Relaxed structures from a DFT study of one V atom on free-standing monolayer 1H-MoSe2 with one Mo vacancy

They can include metastable forms and reference structures, such as a clean host or a free molecule. Learned potentials proposed many of the starting structures, and made any amorphous part.

A slab (Mo26Se54V, net moment 1 μB), relaxed in r2SCAN+rVV10:
81
Lattice="14.8664 8.5831 0 -14.8664 8.5831 0 0 0 17" pbc="T T F"
Se -4.943 4.734 6.4
Se -1.645 4.716 6.441
Se 1.642 4.72 6.439
Se 4.941 4.737 6.4
Se -9.892 7.612 6.427
Se -6.594 7.602 6.376
Se -3.291 7.61 6.377
Se -0.002 7.601 6.393
Se 3.288 7.611 6.377
Se 6.594 7.602 6.378
Se 9.896 7.613 6.436
Se -8.272 10.473 6.4
Se -4.962 10.471 6.378
Se -1.643 10.494 6.389
Se 1.638 10.494 6.389
Se 4.96 10.47 6.376
Se 8.271 10.471 6.401
Se -6.617 13.333 6.396
Se -3.325 13.334 6.426
Se 3.323 13.331 6.419
Se 6.616 13.331 6.393
Se 11.59 10.449 6.482
Se -11.591 10.452 6.475
Se -0.004 13.421 6.461
Se 0 1.759 6.674
Se -13.213 7.646 6.656
Se 13.236 7.659 6.696
Mo -6.595 5.701 8.047
Mo 6.592 5.701 8.048
Mo -4.947 8.561 8.033
Mo -1.649 8.576 8.041
Mo 1.646 8.576 8.04
Mo 4.944 8.561 8.033
Mo -6.612 11.421 8.047
Mo 3.315 11.403 8.048
Mo 6.609 11.421 8.046
Mo -3.308 5.723 8.057
Mo -0.001 5.717 8.082
Mo 3.306 5.724 8.057
Mo -11.454 8.566 8.15
Mo -8.215 8.559 8.056
Mo 8.213 8.559 8.059
Mo -9.906 11.43 8.082
Mo -3.318 11.402 8.052
Mo -0.003 11.446 8.062
Mo 9.903 11.429 8.086
Mo -4.992 14.273 8.084
Mo -1.738 14.267 8.127
Mo 1.734 14.265 8.116
Mo 4.99 14.273 8.077
Mo -1.687 2.876 8.158
Mo 1.682 2.878 8.153
Mo 11.454 8.568 8.165
Se -4.958 4.77 9.72
Se 4.954 4.768 9.72
Se -6.57 7.604 9.707
Se -3.301 7.635 9.702
Se -0.001 7.642 9.712
Se 3.298 7.636 9.702
Se 6.565 7.605 9.709
Se -8.238 10.469 9.718
Se -4.968 10.451 9.703
Se -1.651 10.472 9.709
Se 1.649 10.473 9.706
Se 4.963 10.452 9.701
Se 8.232 10.47 9.72
Se -6.645 13.313 9.72
Se -3.38 13.255 9.748
Se 0.002 13.347 9.737
Se 3.377 13.258 9.74
Se 6.64 13.315 9.717
Se -1.68 4.833 9.754
Se 1.678 4.832 9.753
Se -9.785 7.585 9.758
Se 9.778 7.585 9.766
Se -11.516 10.494 9.786
Se 11.511 10.5 9.795
Se -0.001 2.195 9.991
Se -12.889 7.448 9.974
Se 12.877 7.443 9.997
V -0.002 17.108 10.624

A slab (Mo26Se54V, net moment 1 μB), relaxed in r2SCAN+rVV10:
81
Lattice="14.8664 8.5831 0 -14.8664 8.5831 0 0 0 17" pbc="T T F"
Se -8.265 4.773 6.393
Se -4.941 4.752 6.393
Se -1.64 4.779 6.44
Se 4.944 4.757 6.407
Se 8.248 4.761 6.392
Se -9.945 7.64 6.443
Se -6.617 7.618 6.379
Se -3.302 7.633 6.381
Se 0.003 7.631 6.402
Se 3.3 7.641 6.383
Se 6.602 7.624 6.378
Se 9.898 7.615 6.417
Se -8.285 10.488 6.404
Se -4.974 10.482 6.376
Se -1.646 10.498 6.397
Se 1.648 10.504 6.398
Se 4.964 10.499 6.377
Se 8.286 10.493 6.391
Se -3.32 13.33 6.417
Se 3.29 13.366 6.431
Se -3.227 1.873 6.469
Se 3.262 1.895 6.493
Se 1.655 4.77 6.451
Se -0.001 13.383 6.464
Se -1.646 16.181 6.614
Se 1.553 16.264 6.661
Se 0.021 1.817 6.762
Mo -6.6 5.713 8.044
Mo 6.6 5.721 8.048
Mo -4.965 8.578 8.034
Mo -1.655 8.59 8.049
Mo 4.958 8.592 8.035
Mo 8.234 8.582 8.049
Mo -6.617 11.435 8.047
Mo 6.619 11.442 8.041
Mo -4.939 2.857 8.067
Mo -1.631 2.944 8.149
Mo 4.958 2.868 8.093
Mo -3.319 5.747 8.058
Mo 0.004 5.759 8.096
Mo 3.321 5.762 8.067
Mo 11.501 8.532 8.112
Mo -8.242 8.576 8.059
Mo 1.656 8.596 8.051
Mo -3.331 11.409 8.052
Mo 0.001 11.437 8.076
Mo 3.321 11.429 8.055
Mo -1.709 14.213 8.13
Mo -4.985 14.282 8.072
Mo 1.677 14.258 8.141
Mo 4.968 14.296 8.081
Mo 1.703 2.949 8.188
Mo -11.517 8.597 8.162
Se 8.229 4.75 9.716
Se -8.234 4.752 9.713
Se -4.96 4.77 9.715
Se 4.968 4.794 9.726
Se -6.59 7.615 9.704
Se 6.587 7.631 9.703
Se 9.813 7.603 9.736
Se -3.318 7.654 9.706
Se -0.001 7.676 9.725
Se 3.318 7.67 9.712
Se -8.24 10.483 9.722
Se -4.98 10.463 9.706
Se -1.665 10.478 9.715
Se 1.665 10.485 9.718
Se 4.978 10.482 9.703
Se 8.259 10.491 9.708
Se 11.562 10.478 9.747
Se -3.385 13.26 9.749
Se -1.687 4.88 9.761
Se 1.696 4.9 9.779
Se -9.825 7.609 9.755
Se -11.509 10.515 9.807
Se -0.008 13.309 9.77
Se 3.36 13.286 9.751
Se -1.942 16.02 9.949
Se 0.018 2.3 10.036
Se 1.917 16.056 9.983
V -0.026 0.025 10.624

A slab (Mo26Se54V, net moment 3 μB), relaxed in r2SCAN+rVV10:
81
Lattice="14.8664 8.5831 0 -14.8664 8.5831 0 0 0 17" pbc="T T F"
Se -3.311 1.911 6.835
Se 3.309 1.91 6.835
Se -8.259 4.769 6.844
Se -4.956 4.77 6.842
Se -1.651 4.758 6.844
Se 1.648 4.758 6.843
Se 4.954 4.771 6.841
Se 8.258 4.769 6.844
Se -9.911 7.632 6.839
Se -6.604 7.628 6.84
Se -3.303 7.626 6.841
Se -0.001 7.626 6.844
Se 3.301 7.626 6.841
Se 6.603 7.629 6.84
Se 9.909 7.632 6.841
Se -8.259 10.489 6.844
Se -4.953 10.49 6.845
Se -1.651 10.489 6.841
Se 1.649 10.49 6.841
Se 4.952 10.49 6.845
Se 8.257 10.489 6.845
Se -3.317 13.348 6.83
Se 3.314 13.348 6.829
Se -0.001 1.871 6.856
Se -13.244 7.648 6.881
Se 13.241 7.648 6.882
Se -0.001 13.362 6.851
V -0.001 0.045 8.5
Mo -1.663 2.848 8.501
Mo 1.66 2.848 8.5
Mo -4.956 2.865 8.501
Mo 4.954 2.865 8.5
Mo -6.607 5.724 8.501
Mo -3.303 5.72 8.501
Mo -0.001 5.717 8.5
Mo 3.301 5.72 8.5
Mo 6.605 5.724 8.5
Mo 9.913 5.722 8.501
Mo -11.549 8.599 8.499
Mo -8.255 8.578 8.5
Mo -4.953 8.58 8.5
Mo -1.655 8.583 8.5
Mo 1.653 8.583 8.5
Mo 4.951 8.58 8.5
Mo 8.253 8.578 8.501
Mo 11.548 8.6 8.501
Mo -6.607 11.444 8.5
Mo -3.299 11.448 8.5
Mo -0.001 11.443 8.5
Mo 3.297 11.449 8.5
Mo 6.605 11.444 8.501
Mo -1.689 14.288 8.5
Mo 1.687 14.288 8.5
Mo 4.951 14.306 8.5
Se -0.001 1.871 10.144
Se -13.243 7.648 10.118
Se 13.241 7.648 10.119
Se -0.001 13.362 10.149
Se -3.311 1.911 10.166
Se 3.308 1.91 10.165
Se -8.26 4.769 10.157
Se -4.956 4.771 10.16
Se -1.651 4.758 10.157
Se 1.649 4.758 10.157
Se 4.954 4.77 10.159
Se 8.257 4.769 10.157
Se -9.911 7.632 10.16
Se -6.605 7.629 10.161
Se -3.303 7.626 10.16
Se -0.001 7.626 10.156
Se 3.3 7.626 10.159
Se 6.602 7.629 10.161
Se 9.91 7.632 10.161
Se -8.259 10.489 10.156
Se -4.953 10.49 10.156
Se -1.651 10.49 10.16
Se 1.649 10.49 10.159
Se 4.951 10.49 10.156
Se 8.256 10.489 10.157
Se -3.316 13.348 10.171
Se 3.314 13.349 10.171
